Calculated properties

As7 Mg2 Na1 Si4 (space group P2_1, #4) by DFT (LDA) → net spin moment 0.00 μB per atom
N7 Sc6 Zr2 (space group Fm-3m, #225) by DFT (r2SCAN) → bulk resistivity at room temperature 19.6 uOhm cm
Ir2 Pt2 Ti1 W1 Zn2 (space group P-4m2, #115), (111) surface plane by DFT (r2SCAN) → surface energy 2.32 J m⁻²
Hg1 S1 (space group Pnma, #62), (120) surface plane by r²SCAN+D4 → surface energy 0.33 J m⁻²
Cl4 Cu7 S3 (space group Cm, #8) by DFT (r2SCAN) → incompressibility 59 GPa
Al3 Ge1 Mg1 N5 (space group P2_1, #4) by DFT (r2SCAN) → ρ 3.78 g/cm^3, E_compound − E_competing phases 12 meV atom⁻¹, E_coh 5.29 eV per atom
Mo8BS16Br3 (space group P-3) by r²SCAN+rVV10 → enthalpy of formation -0.93 eV per atom
Al1 Si1 Ta1 (space group Cmcm, #63) by DFT (PBEsol) → enthalpy of formation -0.39 eV per atom
Al1 As1 Se1 Zn1 (space group Pmn2_1, #31) by hybrid DFT (HSE06) → calculated direct band gap 2.54 eV, calculated energy gap including spin-orbit interaction 2.47 eV
B4 C3 W5 (space group P-6m2, #187), (20-23) surface plane by DFT (r2SCAN) → surface energy 3.91 J m⁻²
Al1 Ga2 Li1 Mg1 Te4 (space group P2_1/c, #14) by hybrid DFT (HSE06) → calculated energy gap 0.00 eV
Ba9La2Ti12O36 (space group Cm) by DFT (r2SCAN) → electronic part of the relative permittivity (εel) 5.44, min. optical phonon freq. (Γ point) 46 cm^-1, highest optical phonon frequency for q → 0 including the nonanalytic term 806 cm^-1, average frequency ω_avg of the polar lattice vibrations 78 cm^-1
Be1 Mg2 P2 (space group P3m1, #156) by r²SCAN with independent particles and G0W0's gap, where absorption reaches 1 per μm (remark: by direct transitions alone, 1.35 eV above the indirect gap) → photon energy at which the absorption coefficient reaches 1 μm⁻¹ 3.14 eV
Bi1 Sb1 Sr1 (space group Cmmm, #65) by r²SCAN+rVV10 → enthalpy of formation -0.76 eV per atom
Ba1 P4 Y5 (space group P-3m1, #164) by r²SCAN+rVV10 → net spin moment 0.00 μB per atom
Br1 Cl2 In2 (space group P4/mmm, #123) by r²SCAN+rVV10 → degree of current spin polarization (negative when minority-spin dominated) 0.00 %, √⟨v_F²⟩ 8.31 10⁵ m/s, lowest Drude plasma frequency in any crystal direction 3.00 eV, resistivity × mean free path (ρλ) 44.0 10⁻¹⁶ Ω m², resistivity–mean free path product along the most favorable axis 39.4 10⁻¹⁶ Ω m², ρ0λ along the worst transport axis 46.8 10⁻¹⁶ Ω m²
PtAu2Al6 (space group P-3m1) by DFT (r2SCAN) → polarization-dependent reflectance difference (633 nm) 2 points
Hg1 In2 Se1 Te3 (space group P1, #1) by r²SCAN+rVV10 → net spin moment 0.00 μB per atom
As2 In3 Li1 Se2 (space group P-4m2, #115), (001) surface plane by r²SCAN+rVV10 → surface energy 0.47 J m⁻²
Mn4 O8 Tl1 (space group Cm, #8) by DFT (r2SCAN) (remark: the magnetic order is undecided) → max. atomic moment 3.14 μ_B, magnetic polarization J 0.08 T, min(E_non-FM) − EFM -26 meV per magnetic atom
Nb1 Se1 Te1 (space group Imm2, #44), (010) surface plane by DFT (PBEsol) → workfunction 5.33 eV
Cu1 Li1 Rh1 Sb1 (space group P4/nmm, #129), (103) surface plane by DFT (PBEsol) → workfunction 3.92 eV
Ru2 Sb1 Zr1 (space group I4/mmm, #139) by r²SCAN, with independent particles → imaginary refractive index k of the film at 365 nm 3.15, index of refraction of the film at 365 nm 3.59
Hf3SiO8 (space group P-43m) by DFT (r2SCAN) → enthalpy of formation -3.56 eV per atom
MgBeSiO4 (space group Pnma), (100) surface by DFT (r2SCAN) → surface energy 0.12 J m⁻²
HoIn (space group Pm-3m) by DFT (r2SCAN) → shear modulus G 23 GPa, E 62 GPa
beta-CdTeO3 by DFT (r2SCAN) → shear modulus G 26 GPa, E 68 GPa
Mo2 Nb1 (space group I4/mmm, #139) by DFT (PBEsol) → resistivity of a square wire of width 8 nm at 300 K 15.0 uOhm cm
Be3Al2SiS8 (space group P-4) by DFT (r2SCAN) → net spin moment 0.00 μB per atom
Ca3 Hg3 Sb4 (space group P2_1/m, #11) by DFT (r2SCAN) → average volume per atom 29.6 Å³/atom
Bi1 Pt5 Se3 (space group Pc, #7), (10-2) surface plane by DFT (r2SCAN) → surface energy 0.64 J m⁻²
Cs1 F9 Na1 O2 Y3 (space group P1, #1), (221) surface plane by r²SCAN+rVV10 → surface energy 0.60 J m⁻²